Calculated properties

With r²SCAN, we obtain for an O atom (bonded to 1 In, 1 Ga and 2 Zn; 2.91 Å from the defect) at interstitial H (charge +1; as a hydroxyl; nearest metals In at 2.6 Å, In at 2.6 Å, Zn at 2.8 Å, In at 2.8 Å and Zn at 3.0 Å) in a-InGaZnO$_4$ at a low density of 4.75 g/cm³ (remark: not checked against measurements; a learned potential made the glass; without the cell's charged background, about 0.2 eV higher per unit of positive charge; with the core hole its sign may differ) an initial-state ΔBE(O 1s) vs. the O mean in the defect-free film of 0.41 eV and an initial-state O 1s core-level shift (CLS) from the same atom's binding energy in the pristine structure of 0.20 eV.